Within DD-RSH-CAM, NaBeP (Pnma) is found to have a calculated E<sub>gap</sub> of 2.41 eV.
Within r²SCAN, HfIr2Sn2Sb (R3m) is found to have a calculated density of 11.98 g cm⁻³, a decomposition energy (negative if stable) of -33 meV atom⁻¹, an E<sub>coh</sub> of 5.55 eV per atom and a total density of states (TDOS) at E<sub>F</sub> of 0.28 per eV per atom.
CuSi<sub>2</sub>P<sub>3</sub> (Cc) was studied in HSE06, where its calculated minimum direct energy gap equals 0.98 eV.
Within r²SCAN, nickel tantalate (NiTa<sub>2</sub>O<sub>6</sub>) (P4<sub>2</sub>/mnm) is found to have a net magnetic moment μ of 0.00 μB per atom.
Within r²SCAN, double perovskite strontium aluminum tantalate is found to have a calculated E<sub>gap</sub> of 4.18 eV.
Li<sub>2</sub>Ni<sub>3</sub>AsO<sub>8</sub> (R-3) was studied in r2SCAN+U (remark: the magnetic order is undecided), where its net magnetic moment μ equals 0.21 μB per atom.
LaFeO2 (R-3m) was studied in r2SCAN+U, where its net magnetic moment μ equals 0.00 μB per atom.
Ba3SrCuO5 (Cmcm) was studied in r²SCAN, where its net magnetic moment μ equals 0.00 μB per atom.
AgScTi<sub>2</sub>Te<sub>6</sub> (P-31m) was studied in r2SCAN+rVV10, where its shear elastic modulus equals 21 GPa and its Young's modulus (Y) equals 54 GPa.
Within r²SCAN, LiBeSi<sub>3</sub>N<sub>5</sub> (Cm) is found to have a net magnetic moment μ of 0.00 μB per atom.
Within HSE06, KNa<sub>2</sub>CuO<sub>2</sub> (I4mm) is found to have a calculated minimum direct energy gap of 3.74 eV.
YMnB (P4/nmm) was studied in r2SCAN+rVV10, where its heat of formation equals -0.33 eV per atom.
NaH2AsO4·H2O (P21/m) was studied in r2SCAN+rVV10, where its calculated E<sub>gap</sub> equals 4.79 eV.
Within HSE06, bromine monochloride (BrCl) (P1) is found to have a calculated E<sub>gap</sub> of 2.12 eV.
Within r²SCAN, CmAu<sub>2</sub>Ge<sub>2</sub> (P2<sub>1</sub>/m) is found to have a shear elastic modulus of 29 GPa and a Young's modulus (Y) of 79 GPa.
Within PBE, Zr<sub>3</sub>Ru<sub>4</sub>Si<sub>4</sub> (Immm) is found to have a bulk modulus B of 193 GPa.